First-principles data

amorphous InGaZnO4 (cooled at 3 K/ps), Zn atom (bonded to 4 O and 1 H; to 5 O without the defect; 1.76 Å from the defect) at interstitial H (charge -1; as H on metal; nearest metals Zn at 1.6 Å, Zn at 1.8 Å, Ga at 2.8 Å, Ga at 3.0 Å and In at 3.1 Å) / DFT-r2SCAN (remark: such values missed their lab check; a learned potential made the glass; usually not the lowest form at this charge) / ⁶⁷Zn NMR quadrupolar coupling parameter C_Q 20.2 MHz / η$_Q$ 0.57
non-crystalline In–Ga–Zn oxide with [In]:[Ga]:[Zn] = 1:1:4, Zn atom (bonded to 4 O; 3.09 Å from the defect) at an O vacancy (charge +2; the missing O was bonded to 1 In, 1 Ga and 1 Zn; nearest metals In at 2.2 Å, Zn at 2.3 Å, Ga at 2.8 Å, Zn at 3.1 Å and Zn at 3.4 Å) / HSE06 on r2SCAN geometries (remark: such values missed their lab check; a learned potential made the glass; the sign means little, as η is near 1) / ⁶⁷Zn NMR quadrupolar coupling parameter C_Q -19.8 MHz
non-crystalline In–Ga–Zn oxide with [In]:[Ga]:[Zn] = 1:3:6, Zn atom (bonded to 4 O at 1.94 to 1.99 Å), defect-free, melt-quenched sample 1 / DFT-r2SCAN (remark: such values missed their lab check; a learned potential made the glass; the sign means little, as η is near 1) / ⁶⁷Zn NMR quadrupolar coupling parameter C_Q -14.4 MHz / η$_Q$ 0.97